Calculated properties

HfSiC2 (space group Cm) by HSE06@PBE => calculated VBM–CBM gap 1.5 eV